Simulation summary

## amorphous SiO2 surface with an OH density of 4.1 nm⁻², reaction O-[C4H12NSi]* + Hf(MeCp)2Me2 → O-Hf(MeCp)2Me* + [C4H12NSi]Me (Hf(MeCp)2Me2 = dimethylbis(methylcyclopentadienyl)hafnium) at a full inhibitor layer of bis(dimethylamino)dimethylsilane (bound by SiMe2(NMe2)2 + H* → SiC4H12N* + C2H7N; 2.1 per nm²), lateral cell area: 1.45 nm²
HSE06-D3(BJ)//r2SCAN+rVV10 results
remark: not checked against measurements; a higher saddle may lie on the way; from a constrained structure, not a true saddle; one patch of a glass that a learned potential made; the slab has a lower form
transition-state energy relative to the separated reactants: 1.83 eV
Ea from the adsorbed state: 2.80 eV

## amorphous InGaZnO4 with 6.9 OH per nm², Mo atom (bonded to 6 F, and to O of the surface) of intact adsorbed MoF6, coverage 0.86 per nm²
r2SCAN+rVV10 results
remark: one small patch, and a learned potential made the glass; the surface is metastable, as it has a lower form; at best metastable, as a reacted form is lower; a bond of the surface opens
minimum bond distance r_min(Mo–F): 1.84 Å
largest bond length d(Mo–F): 2.09 Å
r(Mo_ads–O_surf): 1.75 Å
vertical offset Δz from the highest non-H atom of the pre-adsorption surface: 1.0 Å

## orthorhombic Pd3Te2 (Cmcm), geometry optimized at the r²SCAN level, axis convention a < c < b
LAK + Boltzmann transport with a constant mean free path results
remark: the same calculation in r2SCAN missed its lab check; so anisotropic that a polycrystal's value can lie far from the mean
apparent carrier conc. n_Hall at 295 K (from magnitude of avg. RH): 3.90 ×10²² cm⁻³
Hall mobility per nm of mean free path at 295 K: 1.22 cm2/V·s

## Si(100)-(2×1), with one NH2 and one H on each dimer, and every NH2 on the same side of the row, band of the symmetric N-H stretch of NH2 bonded to Si (3 modes per cell) at the reacting site before the step N-H* + SiMe3(NMe2) → N-SiMe3* + HNMe2, 1.2 nm² cell
PBEsol results
remark: not checked against measurements
IR band intensity per simulation cell (electric field along the surface normal): 12 km/mol

## AlH3Cl + Rh(CO)2 → RhH(CO)2 + AlH2Cl reaction with all species adsorbed on Al/Rh-terminated RhAl(110)
optB88-vdW//rev-vdW-DF2 results
remark: the same calculation in rev-vdW-DF2 missed its lab check; the saddle has no imaginary mode on a rigid slab
energy barrier measured from the isolated adsorbed reactants: 1.05 eV

## perovskite modification of SrTiO3, (001) film clamped to the lattice of CaRuO3, space group I4cm, pseudocubic axes a ≤ b, single domain at 0 K and fixed strain
PBEsol results
remark: the same calculation in r2SCAN+rVV10 missed its lab check; the cell is polar, so this may be a frozen ferroelectric's response; r2SCAN+rVV10 missed a lab check of how strain shifts anatase's soft mode; omits the quantum motion that keeps real SrTiO3 non-polar
induced OOP polarization at 1 MV/cm (dielectrically softer sense): 5.34 μC cm⁻²
stored energy density at an out-of-plane field of 1 MV/cm in the softer direction: 2.86 J/cm³

## hydroxylated m-HfO2(-111) with 2.3 terminal and 2.3 bridging OH groups per nm², band of the skeletal bend at Mo bonded to five C and O (mixed with the skeletal bend at O bonded to C and Hf; skeletal bend at C bonded to Mo and O; the 3rd highest in wavenumber of 3 such; one mode per cell) at the reacting site after the step Mo(CO)6 → Mo(CO)5* + CO, lateral cell size 1.3 nm²
rev-vdW-DF2 results
remark: not checked against measurements; the product may have lower forms
IR band intensity per simulation cell (electric field along the surface normal): 2.3 km/mol

## Ru (0001), bare, reaction MoCl5 → MoCl4* + Cl* at a full inhibitor layer of acetylacetone (enol) (bound by Hacac → C5H7O2* + ½ H2; 2.5 per nm²), surface cell area 1.57 nm², p = 10 Pa
transition-state theory on optB88-vdW//r2SCAN+rVV10 results
remark: not checked against measurements; from a constrained structure, not a true saddle; its electronic state is in doubt; the adsorbed precursor is ionized, so this holds only at about one per cell; the inhibitors move aside, over an unknown barrier; the rate leaves out the wait in a deeper state, so may be far too fast; the top may be a constrained point on the way into the layer; with estimated vibrations
log10 of the net rate per site in s⁻¹ at 250 °C, ignoring competing reactions: 4.1
log10 of the net rate per site in s⁻¹ at 400 °C, ignoring competing reactions: 4.1
log10 of the net rate per site in s⁻¹ at 550 °C, ignoring competing reactions: 4.0

## gas-phase dissociation Ti(NMe2)(OH)⁺ → Ti(OH)⁺ + NMe2
ωB97M-V//ωB97X-D3(BJ) results
remark: not checked against measurements; unsure, as CCSD(T) disagrees
ΔE of dissociation at 0 K: 3.76 eV

## cubic Ni (Fm-3m), Cl interstitial defect, FM state, most stable position, Cl 6-fold coordinated to Ni
RPBE results
closest Cl-Ni contact: 2.07 Å
d(Cl–nearest ideal Ni site): 1.78 Å

## ZnO, Ni incorporated on the Zn sublattice, 1 × 10^20 defects per cm^3, each with charge +1 and 3 unpaired electrons, no scattering by free carriers, mean over crystal directions
HSE06 (partly with r2SCAN force constants) + T-matrix and Boltzmann transport results
remark: the same calculation in r2SCAN missed its lab check on dopants that give free carriers; the defect's scattering is probably a little low; leaves out scattering by the defect's spin or reorientation
relative lowering of the 300 K lattice thermal conductivity: 8.2 %
additional thermal resistivity at 300 K: 1.6 m K/kW

## a 2-atom Pt cluster on TiN(111), with a full layer of O in the places of the next N, lowest form found, unreacted with the surface
PBEsol results
remark: the same calculation in r2SCAN+rVV10 missed its lab check; rests on an intact structure that is metastable against reacting with the surface; an idealized termination
cluster binding energy per atom vs. separated adatoms on the surface (positive = bound): 0.86 eV
binding energy of one atom to the rest of the adsorbed cluster, relative to an isolated adatom (positive if bound): 1.71 eV
formation energy per metal atom (reference: bulk metal): 3.53 eV

## interstitial O2 molecule in amorphous In-Ga-Zn oxide (In:Ga:Zn = 3:1:2), averaged over sites lining the voids
HSE06 results
remark: a learned potential made the glass; not checked against measurements, and a related check on crystals missed
transition level ε(0/−2) measured down from the CBM: 0.46 eV
transition level ε(0/−1) measured down from the CBM: 0.52 eV
transition level ε(−1/−2) measured down from the CBM: 0.32 eV

## first intermediate (IM1) in the aqueous reaction of the OH⁻ ion with Si(NH2)(OH)2-NHSiH3 (silicon nitride cluster model, Si-N cleavage), 3 further explicit waters, etchant at 1 mol/L, associative path; at this point: adduct
B3LYP-D4/C-PCM results
length of the Si–N bond to the leaving group: 1.754 Å

## the reaction CH3NCH2* → CH3NCH* + H* on Si-terminated TiSi(210) (axes b < c < a)
optB88-vdW//rev-vdW-DF2 results
remark: the same calculation in rev-vdW-DF2 missed its lab check
Ea from the adsorbed reactant: 0.77 eV
TS energy vs. gas-phase reactant: -0.89 eV

## interstitial C at the Σ23 (5 -14 3)/(-5 -13 6) asymmetric GB of bcc Mo, θ = 40.5°, MLIP stability rank 61/82 (rank 1 most stable), solute coverage 0.66 atoms/nm²
LAK + Landauer transport results
remark: the same calculation in r2SCAN missed its lab check on pure metals' clean boundaries
RA_doped − RA_clean: 0.054 fΩ m²
specific resistance (resistance × area): 1.03 fΩ m²
⟨R⟩ for electrons impinging from the (5 -14 3) grain: 55.1 %
⟨R⟩ for electrons impinging from the (-5 -13 6) grain: 54.3 %
G/A (Landauer): 0.5313 ×10¹⁵ S/m²

## clean Si(001)-(2×1) under +3.0% biaxial strain, reaction C (second layer) + Si (top layer) → C (top layer) + Si (second layer) (direct exchange between the top two layers; the two bonded atoms swap places directly, with no adatom or vacancy to help), 2.51 nm² slab cell
HSE06-D3(BJ)//r2SCAN+rVV10 results
remark: not checked against measurements; a bare dimer is flat rather than buckled in some state; its electronic state is in doubt; on this stretched face a flat dimer may be lower; the surface rearranged as it relaxed
ΔrE: -0.78 eV

## amorphous Al2O3 with 7.2 OH per nm², MoOCl4 adsorbed on a full inhibitor layer of aniline (bound by aniline + OH* → C6H6N* + H2O; 4.5 per nm²), 1.11 nm² cell, gas at 10 Pa
transition-state theory on optB88-vdW//r2SCAN+rVV10 results
remark: not checked against measurements; one patch of a glass that a learned potential made; the adsorbed precursor is ionized, so this holds only at about one per cell; the slab has a lower form; with estimated vibrations
log10(θ) at adsorption-desorption equilibrium for the intact molecule, 400 °C, reactions ignored: -6.6

## gaseous MoCl3(NEt2), name: trichloro(diethylamido)molybdenum
ωB97X-D3(BJ) results
maximum Hirshfeld spin population ρs(Cl): 0.17
Hirshfeld spin on the diethylamide ligand: 0.05

## BuOH adsorbed on bare Co(0001), coverage 1.19 per nm², intact
vdW-DF2 results
remark: the same calculation in r2SCAN+rVV10 missed its lab check
energy of adsorption, negative when adsorption is favorable: -0.61 eV

## cubic NiAl (Pm-3m), vacancy-assisted Zn migration, substitutional on the Al site, paired with V_Al
optB86b-vdW on r2SCAN geometries results
remark: the same calculation in r2SCAN missed its lab check; an upper bound
activation energy of diffusion at a fixed vacancy concentration: 1.80 eV

## wurtzite CdS (P63mc), Cr interstitial defect
HSE06 results
remark: a lower state may be missing; a further charge may be stable; this method missed its lab check
highest stable defect charge state: 2 e
lowest stable charge state: 0.00 e

## bare (110)-oriented tungsten surface, surface W atom (bonded to H and 10 W, and to N and Zr of the adsorbate; level with the adsorbate-free surface's top heavy atom) beside reacted Zr(NMe2)4 (split into C8H23N4Zr (on W) and H (on W)), coverage 0.88 × 10¹⁴ cm⁻²
r2SCAN on r2SCAN+rVV10 geometries results
remark: other products may be lower
ground-state QTAIM charge of W: 0.13 e
Bader charge on core-ionised W, counting the hole's positive charge: -0.44 e

## Sm-substituted polar orthorhombic ZrO2 with Sm on 18.8% of cation sites and 4.69% of the O sites vacant to compensate it, σ = 0, Zr26Sm6O61 SQS (one configuration), homogeneous P reversal through P4_2/nmc
r2SCAN+rVV10 results
remark: not checked against measurements; the polar phase is strongly distorted; the reversed state isn't stable
barrier to reach the tetragonal phase: 0.6 meV per formula unit

## tetragonal Ta2Si (I4/mcm), exchange of a host Si atom with a neighboring Si vacancy, jump vector (0, 0, 0.5) in fractional coordinates, jump length 2.53 Å
r2SCAN + a wind-force scattering model results
remark: this method missed its lab check; the calculated sign isn't robust; its sign is often wrong in transition metals
electromigration wind-force coefficient K, Z*_wind × ρ, with j parallel to the jump vector (negative = force in the direction of electron flow): 1 μΩ·cm

## amorphous In-Ga-Zn oxide (In:Ga:Zn = 1:3:6), O atom (bonded to 2 Ga and 1 Zn; 3.73 Å from the defect) at an O vacancy (charge +2; the missing O was bonded to 1 Ga and 2 Zn; nearest metals Ga at 1.8 Å, Zn at 2.6 Å, Zn at 3.0 Å, Zn at 3.3 Å and Zn at 3.5 Å)
r²SCAN results
remark: not checked against measurements; a learned potential made the glass; includes a lasting rearrangement of the glass; without the cell's charged background, about 0.2 eV higher per unit of positive charge; with the core hole its sign may differ
ΔEB(O 1s, initial state) with respect to the pristine-film O average: 0.49 eV
O 1s binding energy shift in the initial-state approximation, relative to the same atom without the defect: 0.16 eV

## C (Fd-3m), coherent twin boundary on (111), under 2% compressive biaxial strain in the plane
r²SCAN results
remark: not checked against measurements
fault energy per unit area: 60.3 mJ/m²

## gaseous Ti(N(CH3)2)3Cp
ωB97X-D3(BJ) results
μ_tot: 0.39 D

## amorphous InGaZnO_x (In/Ga/Zn molar ratio 5/1/3), O atom (bonded to 1 In, 1 Ga and 2 Zn; 2.66 Å from the defect) at an O vacancy holding one H (charge +1; as H on metal; the missing O was bonded to 2 In, 1 Ga and 1 Zn; nearest metals Ga at 2.0 Å, In at 2.3 Å, In at 2.5 Å, Zn at 2.5 Å and In at 3.4 Å)
HSE06 on r2SCAN geometries results
remark: such values missed their lab check; a learned potential made the glass
¹⁷O quadrupolar coupling constant C_Q: -2.67 MHz

## amorphous Ta2O5 surface with an OH density of 4.7 nm⁻², reaction C3H9OSi* + H2O → C3H10OSi + OH* at a full inhibitor layer of (dimethylamino)trimethylsilane (bound by SiMe3(NMe2) + H* → SiC3H9* + C2H7N; 3.9 per nm²), surface cell area 1.27 nm², p = 10 Pa
transition-state theory on r2SCAN+rVV10 results
remark: this method missed its lab check on layers' densities and losses; one patch of a glass that a learned potential made; the loss may only thin the layer; the slab has a lower form
log10 of the net rate per site in s⁻¹ at 150 °C, ignoring competing reactions: -0.2
log10 of the net rate per site in s⁻¹ at 250 °C, ignoring competing reactions: 0.1
log10 of the net rate per site in s⁻¹ at 350 °C, ignoring competing reactions: 0.3
log10 of the net rate per site in s⁻¹ at 450 °C, ignoring competing reactions: 0.5

## amorphous Si3N4 with 4.3 NH2 and 4.3 NH per nm², reaction Mo(CO)6 → MoC6O6(NH2)* (in which the surface's Si-N bond parts, with what it took from the surface in brackets) at a full inhibitor layer of acetic acid (bound by AcOH + NH2* → C2H3O2* + NH3; 4.3 per nm²), less one molecule per cell,, 1.16 nm² cell
optB88-vdW//r2SCAN+rVV10 results
remark: not checked against measurements; its edge-sharing tetrahedra may be unusually reactive; one patch of a glass that a learned potential made; the slab has a lower form
transition-state energy relative to the separated reactants: 0.89 eV
Ea from the adsorbed state: 1.66 eV
ΔETS, inhibited minus uninhibited surface, each at its best site: -0.01 eV
reaction energy from the separated reactants to the adsorbed products: -0.72 eV

## free-standing ZrO2 slab (parent phase: monoclinic P21/c, orientation: (001), cation layers: 2), 2 O removed per 27 Å² of each surface, with 2 F added in place of each
HSE06 on r2SCAN+rVV10 geometries results
remark: not checked against measurements
E_surf (mean of both faces, relative to the crystal and free HF and H2O at 0 K): -1.00 J m⁻²
formation energy relative to bulk monoclinic P21/c and gas-phase HF and H2O at 0 K: -839.6 meV per cation
ΔE per O → 2 F exchange vs. the bare slab (HF in, H2O out, negative if favorable): -2.261 eV
size of the vacuum-level shift from one face to the other: 0.00 eV
change in ionization potential relative to the bare film (from the bulk VBM, averaged over both surfaces): 2.62 eV